Simulation summary

With rev-vdW-DF2, we obtain for Sn2Si3C4Ge (P3m1, trigonal) ((0001) biaxial strain, ε = -2.25%) a cell length a of 3.097 Å, a cell parameter along the c axis of 16.86 Å, a D_calc of 5.245 g/cm3, a mean nearest-neighbour (NN) spacing of 2.027 Å, a minimum first-shell coordination distance d_min of Si of 1.854 Å and a longest Si bond length in the first coordination shell of 1.916 Å. With r2SCAN+rVV10, we obtain for CdCl2-type NiCl2 ((0001) biaxial strain, ε = -2%) a largest on-site spin moment of 1.553 μB, a strain energy of 7.248 meV per atom and a ⟨σ_∥⟩ (tension positive) of -2.808 GPa. In the lab, unstrained NiCl2 (CdCl2 type, R-3m) shows an ordered moment of 2.11 μB (for Ni). With PBEsol, we obtain for LiSbTe2 (C2, monoclinic) a D_calc of 5.758 g/cm3, a mean nearest-neighbour (NN) spacing of 2.954 Å, a cell length a of 14.19 Å, a b of 8.546 Å, a cell parameter along the c axis of 10.16 Å and a conventional-cell β of 134.0 degrees. With PET-MAD-S 1.6 (machine-learned potential), we obtain for InGaP2 (P3m1) a volume per atom of 23.0 Å3/atom. With vdW-DF, we obtain for ScAlGa2N4 (R3m) a volume per atom of 10.3 Å3/atom. Calculations on Mg2SnGeO6 (R3, rhombohedral) ((11-20) biaxial strain, ε = +2%) with HSE06@PBE yield a calculated smallest direct gap of 3.578 eV. With PBE, we obtain for KSbSe2 (P2/c, monoclinic) ((100) biaxial strain, ε = -4.5%) (remark: without LO-TO splitting) a highest optical phonon frequency at Γ of 214 cm⁻¹. With PBE0@PBE, we obtain for gamma-P3N5 (Imm2, orthorhombic) a calculated smallest direct gap of 5.522 eV. Calculations on Hf3SiO8 (Immm, orthorhombic) ((100)-plane biaxial strain: -2.25%, cell clamped out of plane) with r2SCAN yield an average electron effective mass of 1.03 m0. Calculations on ZrSe2 (P4_2/nmc, tetragonal) with LDA (remark: doubtful: it includes the strain energy of another functional's geometry) yield an E − E(P21/c) of 180.0 meV per atom. Calculations on VCo2NiSi2 (P2_1/m, monoclinic) with PBE yield a density of states N(E) averaged over approximately E_F ± 0.4 eV of 0.867 states/eV per atom. Calculations on W3MoSe6Te2 (Pmm2, orthorhombic) with LDA (remark: doubtful: it includes the strain energy of another functional's geometry) yield a heat of formation of -0.50 eV per atom. With PET-OMat-S (machine-learned potential), we obtain for TiWNiCu (P4mm, tetragonal) (remark: without LO-TO splitting) a highest optical phonon frequency at Γ of 275 cm⁻¹. Calculations on Nb3Mo5N8 (Cm, monoclinic) (+1.6% strain applied along the [100] axis) with PBE yield a longest N bond length in the first coordination shell of 2.242 Å and an avg. transverse strain ε_T of -0.439 %. With HSE06@PBE, we obtain for Mo4SeTe7 (P3m1) (+1% biaxial strain in the (0001) plane) a calculated band gap of 0.77 eV. With PBEsol, we obtain for TaNb3C4 (Pmm2) a heat of formation of -0.58 eV per atom.